Computed values

Task: estimate the r2SCAN with spin–orbit coupling result for RbAcSnS4 in P21/m.
Answer: spin-orbit-induced spin splitting in the valence band 0.00 meV, valence-band spin-splitting coefficient α 0.00 eV Å, conduction-band spin splitting 0.00 meV and spin-splitting parameter α of the conduction band 0.00 eV Å

Q: What does GW (G0W0@r2SCAN) give for SrZnAsF in P4/nmm?
A: The quasiparticle renormalization factor Z at the VBM is 0.78, the quasiparticle renormalization factor Z at the CBM is 0.80, the calculated band gap including spin-orbit coupling is 1.76 eV and the calculated SOC-corrected minimum direct gap is 1.76 eV.

Q: What does r2SCAN give for Sr3Ni3Si7 in Amm2?
A: The elastic tensor component C44 is 75.8 GPa, the elastic tensor component C55 is 66.0 GPa and the elastic tensor component C66 is 53.9 GPa.

Task: estimate the HSE06 result for Zn3Al2Cr12Se24 in I-4m2.
Answer: calculated energy band gap 1.25 eV

Task: estimate the r2SCAN+rVV10 result for C12H17BrO2 in P-1.
Answer: E_hull 139 meV/atom, energy of cohesion 4.57 eV/atom and density 1.64 g/cm³

Q: What does r2SCAN give for Ti3CuO in Cmcm?
A: The average Bader volume of Ti is 11.6 Å³, the average Bader volume of Cu is 20.3 Å³ and the average Bader volume of O is 9.8 Å³.

Task: estimate the r2SCAN+rVV10 shifted to the HSE06 gap result for NaLiTlBr3 in P21/m.
Answer: optical absorption edge at 1 μm⁻¹ (direct transitions only) 4.52 eV, calculated absorption edge offset above E_g 0.05 eV, optical absorption edge at 10 μm⁻¹ (direct transitions only) 5.18 eV, α at 589 nm (direct transitions only) 0.00 per μm and ideal PCE at 0.5 μm absorber thickness (direct transitions only) 0.0 %

Task: estimate the r2SCAN+rVV10 result for Sc2CBr2 in R-3m.
Answer: energy spacing of the two uppermost valence bands 0.00 eV

Task: estimate the r2SCAN+U result for NaTl2Ni2F7 in I4/mmm.
Answer: magnitude of the spin contribution to the nickel magnetic moment in the presence of SOC 1.72 μB

Task: estimate the r2SCAN+rVV10 shifted to the HSE06 gap result for C7H12O10SZn in Cc.
Answer: 589 nm refractive index for polarization 20° off the c-axis 1.55, b-axis refractive index at 589 nm 1.80 and n (λ = 589 nm, E at 25° to a) 1.81

Task: estimate the r2SCAN result for Zr2Co2Ge in C2/c.
Answer: V_zz(Zr) 4.64 ×10²¹ V/m², asymmetry parameter of the electric field gradient at Zr 0.75, abs(C_Q) for Zr 19.7 MHz, highest ν_NQR(Zr) 5.44 MHz, V_zz(Co) -3.10 ×10²¹ V/m² and asymmetry parameter of the electric field gradient at Co 0.90

Q: What does r2SCAN+U give for Sr3V2O6 in P-1?
A: The elastic tensor component C44 is 80.3 GPa, the elastic tensor component C55 is 75.5 GPa, the elastic tensor component C66 is 73.9 GPa, the elastic tensor component C14 is 18.0 GPa, the elastic tensor component C15 is -3.4 GPa and the elastic tensor component C16 is -6.2 GPa.

Task: estimate the r2SCAN result for BaAuGa2 in Cmcm.
Answer: L* (CIELAB colour) 75, a* (CIELAB colour) 1, CIE 1976 b* coordinate 2 and C* 2

Q: What does r2SCAN give for Pd7Ga3 in C2/m?
A: The elastic tensor component C11 is 241 GPa, the elastic tensor component C12 is 151 GPa, the elastic tensor component C13 is 120 GPa, the elastic tensor component C22 is 243 GPa, the elastic tensor component C23 is 132 GPa and the elastic tensor component C33 is 224 GPa.

Task: estimate the r2SCAN+rVV10 result for Rb2ThI5Cl in I4mm.
Answer: density of states effective mass for electrons 2.0 m_e, effective density of states for electrons at room temperature 6.8e+19 per cm³, ΔE to next CB 0.04 eV, effective mass (holes) 1.1 m_e, effective hole mass for density of states calculations 3.5 m_e and VB effective density of states at room temperature 1.7e+20 per cm³

Task: estimate the r2SCAN result for Ti3Co2Cu in P4/mmm (remark: metallic, and in good metals electrons carry most of the heat).
Answer: K/G 2.03, longitudinal elastic wave velocity (v_l) 6.16 km/s, transverse wave speed c_T 3.36 km/s, mean sound velocity v_m 3.74 km/s, Debye characteristic temperature 466 K and minimum lattice thermal conductivity 1.3 W/m-K